DFT results

According to transition-state theory on optB88-vdW//r2SCAN+rVV10, the reaction Ru(tmm)(CO)3 → Ru(tmm)(CO)3* (between the inhibitors; Ru(tmm)(CO)3 = tricarbonyl(trimethylenemethane)ruthenium) at a full inhibitor layer of acetylacetone (enol) (bound by Hacac → C5H7O2* + ½ H2; 2.5 per nm²), less one molecule per cell, on clean Ru(0001) (10 Pa gas pressure, 1.57 nm² cell) (remark: not checked against measurements; from a constrained structure, not a true saddle; the top may be a constrained point on the way into the layer; with estimated vibrations) has a log k (base 10, k in s⁻¹) for the surface reaction from the adsorbed state at 250 °C of 10.1. At the transition-state theory on rev-vdW-DF2//r2SCAN+rVV10 level, the reaction Hf(NMe2)4 → Hf(NMe2)3* + NMe2* (Hf(NMe2)4 = tetrakis(dimethylamido)hafnium) at a full inhibitor layer of bis(dimethylamino)dimethylsilane (bound by SiMe2(NMe2)2 → SiC4H12N* + C2H6N*; 1.3 per nm²) on bare W(110) (1.48 nm² cell, gas at 10 Pa) (remark: not checked against measurements; an unconfirmed saddle; the inhibitors move aside, over an unknown barrier; with estimated vibrations) shows a log k (base 10, k in s⁻¹) for the surface reaction from the adsorbed state at 250 °C of -13.5. At the transition-state theory on optB88-vdW//r2SCAN+rVV10 level, the reaction MoOF4 → MoOF3* + F* at a full inhibitor layer of (dimethylamino)trimethylsilane (bound by SiMe3(NMe2) + H* → SiC3H9* + C2H7N; 2.7 per nm²) on amorphous Al2O3 with 7.2 OH per nm² (1.11 nm² cell, gas at 10 Pa) (remark: not checked against measurements; from a constrained structure, not a true saddle; one patch of a glass that a learned potential made; the slab has a lower form; with estimated vibrations) shows a log k (base 10, k in s⁻¹) for the surface reaction from the adsorbed state at 400 °C of 4.0. At the transition-state theory on optB88-vdW//r2SCAN+rVV10 level, the reaction O-[C3H7Cl2Si]* + HfCp(NMe2)3 → O-Hf(C5H5)(NMe2)2* + [C3H7Cl2Si]NMe2 (HfCp(NMe2)3 = (cyclopentadienyl)tris(dimethylamido)hafnium) at a full inhibitor layer of trichloro(propyl)silane (bound by Si(nPr)Cl3 + H* → SiC3H7Cl2* + HCl; 2.5 per nm²) on OH-terminated amorphous HfO2 (6.7 OH nm⁻²) (10 Pa gas pressure, 1.19 nm² cell) (remark: not checked against measurements; from a constrained structure, not a true saddle; one patch of a glass that a learned potential made; with estimated vibrations) shows a log k (base 10, k in s⁻¹) for the surface reaction from the adsorbed state at 250 °C of -25.9. According to transition-state theory on HSE06-D3(BJ)//r2SCAN+rVV10, the reaction O-[C3H9Si]* + Hf(MeCp)2Me2 → O-Hf(MeCp)2Me* + [C3H9Si]Me (Hf(MeCp)2Me2 = dimethylbis(methylcyclopentadienyl)hafnium) at a full inhibitor layer of (dimethylamino)trimethylsilane (bound by SiMe3(NMe2) + H* → SiC3H9* + C2H7N; 2.8 per nm²), less one molecule per cell, on OH-terminated amorphous SiO2 (4.1 OH nm⁻²) (10 Pa gas pressure, 1.45 nm² cell) (remark: not checked against measurements; a higher saddle may lie on the way; from a constrained structure, not a true saddle; one patch of a glass that a learned potential made; the slab has a lower form; with estimated vibrations) has a log k (base 10, k in s⁻¹) for the surface reaction from the adsorbed state at 250 °C of -21.6. At the transition-state theory on optB88-vdW//r2SCAN+rVV10 level, the reaction RuCpEt(CO)2 → RuC9H10O2* (in which the surface's Si-N bond parts; RuCpEt(CO)2 = dicarbonyl(cyclopentadienyl)(ethyl)ruthenium) at a full inhibitor layer of acetylacetone (enol) (bound by Hacac + NH2* → C5H7O2* + NH3; 3.4 per nm²) on NH2/NH-terminated amorphous Si3N4 (4.3 NH2/nm², 4.3 NH/nm²) (10 Pa gas pressure, 1.16 nm² cell) (remark: not checked against measurements; from a constrained structure, not a true saddle; its edge-sharing tetrahedra may be unusually reactive; one patch of a glass that a learned potential made; the slab has a lower form; with estimated vibrations) shows a log k (base 10, k in s⁻¹) for the surface reaction from the adsorbed state at 250 °C of -40.2. According to transition-state theory on optB88-vdW//r2SCAN+rVV10, the reaction Hf(OtBu)4 → Hf(OtBu)3* + OtBu* (Hf(OtBu)4 = tetrakis(tert-butoxo)hafnium) at a full inhibitor layer of butylphosphonic acid (bound by BuPO3H2 → PC4H10O3* + ½ H2; 5.4 per nm²), less one molecule per cell, on clean Cu(111) (10 Pa gas pressure, 1.48 nm² cell) (remark: not checked against measurements; a surface atom is drawn up, over an unknown barrier; from a constrained structure, not a true saddle; the inhibitors move aside, over an unknown barrier; the reference layer relaxed to a lower form; with estimated vibrations) has a log k (base 10, k in s⁻¹) for the surface reaction from the adsorbed state at 250 °C of -18.5. At the transition-state theory on optB88-vdW//r2SCAN+rVV10 level, the reaction O-H* + Hf(NMe2)4 → O-Hf(NMe2)3* + HNMe2 (Hf(NMe2)4 = tetrakis(dimethylamido)hafnium) at a full inhibitor layer of aniline (bound by aniline + OH* → C6H6N* + H2O; 4.3 per nm²) on amorphous InGaZnO4 with 6.9 OH per nm² (1.16 nm² cell, gas at 10 Pa) (remark: not checked against measurements; a higher saddle may lie on the way; may be too low, as electrons probably enter the slab's coarsely sampled conduction band; one patch of a glass that a learned potential made; the slab has a lower form; with estimated vibrations) shows a log k (base 10, k in s⁻¹) for the surface reaction from the adsorbed state at 250 °C of -25.4. At the transition-state theory on optB88-vdW//r2SCAN+rVV10 level, the reaction Ru(PhEt)(Et-chd) → Ru(PhEt)* + Et-chd* (Ru(PhEt)(Et-chd) = (1-ethyl-1,4-cyclohexadiene)(ethylbenzene)ruthenium) at a full inhibitor layer of ethanol (bound by EtOH → C2H5O* + ½ H2; 6.7 per nm²) on clean TiN(100) (10 Pa gas pressure, 1.78 nm² cell) (remark: not checked against measurements; a surface atom is drawn up, over an unknown barrier; from a constrained structure, not a true saddle; its electronic state is in doubt; with estimated vibrations) shows a log k (base 10, k in s⁻¹) for the surface reaction from the adsorbed state at 250 °C of -51.1. At the transition-state theory on rev-vdW-DF2//r2SCAN+rVV10 level, the reaction O-[C5H13O2Si]* + MoO2Cl2 → O-MoO2Cl* + [C5H13O2Si]Cl* at a full inhibitor layer of trimethoxy(propyl)silane (bound by Si(nPr)(OMe)3 + H* → SiC5H13O2* + CH4O; 2.3 per nm²), less one molecule per cell, on hydroxylated ZrO2(-111) in the monoclinic phase, with 4.5 bridging OH/nm² (10 Pa gas pressure, 1.33 nm² cell) (remark: not checked against measurements; with estimated vibrations) shows a log k (base 10, k in s⁻¹) for the surface reaction from the adsorbed state at 400 °C of -2.3. At the transition-state theory on optB88-vdW//r2SCAN+rVV10 level, the reaction [C6H6N]* + Ru(EtCp)2 → EtCp* + [C6H6N]Ru(EtCp) (Ru(EtCp)2 = bis(ethylcyclopentadienyl)ruthenium) at a full inhibitor layer of aniline (bound by aniline + OH* → C6H6N* + H2O; 4.2 per nm²), less one molecule per cell, on Cu2O(100) with 5.6 bridging OH per nm² (a model of copper's native oxide) (1.43 nm² cell, gas at 10 Pa) (remark: not checked against measurements; a surface atom is drawn up, over an unknown barrier; from a constrained structure, not a true saddle; with estimated vibrations) shows a log k (base 10, k in s⁻¹) for the surface reaction from the adsorbed state at 250 °C of -33.1.